First-principles data

Task: estimate the r2SCAN result for Mn on Ga's site at the Ga core of the Lomer edge dislocation in GaAs (F-43m) (Burgers vector 1/2⟨110⟩, line along ⟨110⟩, glide plane (001), core structure: 5/7 ring, one defect per 16.0 Å of line) (remark: this method missed its lab check in Si; may be much too strong, as the cell's other dislocations add to the shear; the crystal between the cell's cores is strongly sheared).
Answer: segregation energy to the dislocation for charge state 0, sign chosen so that positive means attraction 0.53 eV